compound & space group & case & theory & result \\
\hline
SnNi$_{2}$Y$_{2}$ & - & slab model of the (010) surface, about 11 Å thick, with Pd for the outermost Ni & HISS & D(E) averaged from about 0.2 eV below to about 0.2 eV above E$_{F}$ 0.431 states/eV per atom \\
Sc5Pt4Zn & P4/mmm & (101) surface, 13.0 Å film & DFT-r2SCAN & avg. NN distance r$_{NN}$ 2.743 Å; extent of the slab's atomic coordinates along the surface normal 12.08 Å; shortest nearest-neighbor distance 2.640 Å \\